Crystal, Case, Method, Remark, Result
surface-hydroxylated (-111)-oriented monoclinic HfO2 carrying 2.3 terminally bound and 2.3 bridged OH per nm², "reaction Ru(tmm)(CO)3 → RuC7H6O3* (in which the surface's O-H bond parts; Ru(tmm)(CO)3 = tricarbonyl(trimethylenemethane)ruthenium) at a full inhibitor layer of (dimethylamino)trimethylsilane (bound by SiMe3(NMe2) + H* → SiC3H9* + C2H7N; 3.1 per nm²), 1.31 nm² cell", r2SCAN+rVV10, not checked against measurements; other bonds change too, ΔE_r for forming the adsorbed products from the non-interacting reactants 2.65 eV
clean TiN(100) surface, "reaction Mo(CO)6 → Mo(CO)5* + CO* at a full inhibitor layer of 3-hexyne (bound by hexyne → C6H9* + ½ H2; 2.8 per nm²), 1.78 nm² cell", rev-vdW-DF2//r2SCAN+rVV10, "not checked against measurements; from a constrained structure, not a true saddle", "E_TS − E(separated reactants) 1.00 eV; E_TS(inhibited) − E_TS(uninhibited), each at its best site 1.57 eV"
"SiOCH, modeled as methylated amorphous SiO2 with 2.8 Si-CH3 and 1.4 OH per nm²", "bis(ethylcyclopentadienyl)ruthenium adsorbed on a full inhibitor layer of (3-aminopropyl)triethoxysilane (bound by APTES + H* → SiC7H18NO2* + C2H6O; 0.7 per nm²), 1.45 nm² cell", ωB97M-V//r2SCAN+rVV10, not checked against measurements; one patch of a glass that a learned potential made; the slab may have a lower form, "energy of molecular adsorption, with negative values meaning bound -0.94 eV"